Simulation summary

With PBEsol ΔSCF on r2SCAN+rVV10 geometries, we obtain for a surface O atom (bonded to 3 Hf, and to Al of the adsorbate; 1.3 Å below the adsorbate-free surface's top heavy atom) beside intact adsorbed AlMe3 on hydroxylated (1̄11) face of monoclinic-phase HfO₂ bearing 2.3 terminal and 2.3 bridging OH groups per square nanometer (at a coverage of 0.76/nm²) (remark: its lab check passed, but had no case like this) a core-level O 1s binding energy (from the vacuum level of the adsorbate-free surface, calibrated to one measured line) of 535.36 eV and a core-level O 1s binding-energy shift (relative to the substrate's own line) of 0.02 eV.